{"compound": "Mn-doped 3C-SiC (F-43m) with 3.12% of the C sites substituted (1.5×10²¹ cm⁻³)", "system": "periodic array of neutral dopants, undoped r2SCAN lattice, site symmetry m, no SOC", "method": "HSE06 on r2SCAN geometries", "remark": "not checked against measurements; another form is close in energy, and other methods may prefer it", "calculated centroid of the lowest minority-spin in-gap impurity band above the VBM [eV]": 0.37, "calculated minimum energy of the lowest spin-minority impurity band in the band gap, measured from the valence band maximum [eV]": 0.30, "calculated maximum energy of the lowest minority-spin defect band in the gap above the valence band edge [eV]": 0.54, "filling of the lowest minority-spin dopant-induced band in the energy gap [%]": 100, "PDOS weight on Mn of the lowest minority-spin in-gap impurity state [%]": 50, "contribution from atoms neighbouring the Mn impurity to the lowest-lying minority-spin defect band in the gap [%]": 17}